Calculated properties

crystal  space group  method  result
spinel magnesium thiochromite  -  r2SCAN  maximum local magnetic moment 2.80 μ_B; μ_0M_s 0.53 T
CsNaMn2As2  P4/nmm, No. 129  r2SCAN+rVV10  maximum local magnetic moment 4.09 μ_B; μ_0M_s 0.00 T; FM stabilisation energy against the most favourable competing order -391 meV per magnetic atom